Computed values

formula	symmetry	case	theory	remark	result
ordered Cs0.5K0.5F	R-3m, No. 166	same cell size and shape as CsAgF2	GGA-PBE	doubtful	hole mass (harmonic mean over directions) 2.881 m_e
CoMnNi	P3m1, No. 156	same cell size and shape as CoPtNi	GGA-PBE	-	density of states within about 0.2 eV of the Fermi level 1.421 states/eV per atom; mean Fermi velocity 1.885 10⁵ m/s; spin polarisation near the Fermi level -57.73 %; largest spin moment on one atom 2.968 μB